Computed values

- ScGa2AlN4 (P3m1, #156): DFT-r2SCAN a-axis length 3.241 angstrom, c-axis length 10.48 angstrom, ρ_calc 4.657 g/cc, mean nearest-neighbour (NN) spacing 1.948 angstrom, minimum distance from N to its nearest neighbors 1.875 angstrom, d_max from N to its first coordination shell 2.145 angstrom
- Ba2ScSnO6 (Fm-3m, #225): DFT-r2SCAN a-axis length 8.329 angstrom, ρ_calc 6.143 g/cc, mean nearest-neighbour (NN) spacing 2.244 angstrom